Computed values

r2SCAN predicts that Ta4Ir5Sb5 (I-4) has an rms thermal displacement of Ta atoms parallel to c at 298 K of 0.056 angstrom, a Ta RMS displacement ⊥ c at 298 K of 0.057 angstrom, an rms thermal displacement of Ir atoms parallel to c at 298 K of 0.059 angstrom, an Ir RMS displacement ⊥ c at 298 K of 0.059 angstrom, an rms thermal displacement of Sb atoms parallel to c at 298 K of 0.065 angstrom and a Sb RMS displacement ⊥ c at 298 K of 0.064 angstrom.
r²SCAN+rVV10 predicts that InSiTe (R-3m, rhombohedral) has an rms thermal displacement of In atoms parallel to c at 298 K of 0.126 angstrom, an In RMS displacement ⊥ c at 298 K of 0.129 angstrom, an rms thermal displacement of Si atoms parallel to c at 298 K of 0.118 angstrom, a Si RMS displacement ⊥ c at 298 K of 0.105 angstrom, an rms thermal displacement of Te atoms parallel to c at 298 K of 0.140 angstrom and a Te RMS displacement ⊥ c at 298 K of 0.119 angstrom.